First-principles data

LDA (VWN) gives Pb3SSeTe (I4mm, no. 107) a calculated smallest direct gap of 0.383 eV.
DFT-PBEsol gives ZnCo (P-6m2, no. 187) a density of states within about 0.2 eV of the Fermi level of 1.141 states/eV per atom, a mean Fermi velocity of 2.574 10⁵ m/s, a spin polarisation near the Fermi level of -60.82 % and a largest spin moment on one atom of 1.298 μB.
DFT-PBEsol gives Zr2ScAuO6 (Pmm2, no. 25) a calculated smallest direct gap of 1.752 eV.
DFT-PBEsol predicts that In (Pm-3m, no. 221) (remark: doubtful) has a mean Fermi velocity of 13.47 10⁵ m/s.